Calculated properties

PBEsol+DMFT predicts that Ni substituting for Cr in CrRh3 (P63/mmc) (16.7% Ni) has a largest long-lived d-shell local moment in the paramagnetic state of 0.805 μ_B and an instantaneous d-shell moment (maximum over sites) of 2.305 μ_B. PBEsol+DMFT predicts that Ti$_{Te}$ (site 4 of 5) in Ga$_{7}$Te$_{10}$ (R32, no. 155) (sublattice concentration 1/20) has a largest long-lived d-shell local moment in the paramagnetic state of 0.189 μ_B and an instantaneous d-shell moment (maximum over sites) of 1.453 μ_B. PBEsol+DMFT gives the (11-20) face of NiAs-type titanium monosulfide (t$_{film}$ = 4.8 Å) a largest long-lived d-shell local moment in the paramagnetic state of 0.450 μ_B, an instantaneous d-shell moment (maximum over sites) of 1.619 μ_B and a mass enhancement factor of 1.357. PBEsol+DMFT predicts that Zr7TiO4 (P3m1) has a largest long-lived d-shell local moment in the paramagnetic state of 0.077 μ_B, an instantaneous d-shell moment (maximum over sites) of 1.473 μ_B and a mass enhancement factor of 1.036. PBEsol+DMFT predicts that the (100) face of Ni$_{8}$PtCo$_{4}$ (C2/m, no. 12) (t$_{film}$ = 3.9 Å) has a largest long-lived d-shell local moment in the paramagnetic state of 1.701 μ_B, an instantaneous d-shell moment (maximum over sites) of 1.906 μ_B and a mass enhancement factor of 4.890. PBEsol+DMFT gives Pt$_{3}$PdCo$_{4}$ (Cm, no. 8) a largest long-lived d-shell local moment in the paramagnetic state of 1.419 μ_B, an instantaneous d-shell moment (maximum over sites) of 1.835 μ_B and a mass enhancement factor of 2.966. PBEsol+DMFT gives S$_{Mn}^{0}$ in Mn$_{2}$LaBaS$_{5}$ (P4/mmm, no. 123) (36-atom host supercell) (remark: not the ground state) a largest long-lived d-shell local moment in the paramagnetic state of 4.086 μ_B and an instantaneous d-shell moment (maximum over sites) of 4.185 μ_B. PBEsol+DMFT predicts that Ta4Cr3 (Cmmm) has a largest long-lived d-shell local moment in the paramagnetic state of 0.207 μ_B and an instantaneous d-shell moment (maximum over sites) of 1.987 μ_B.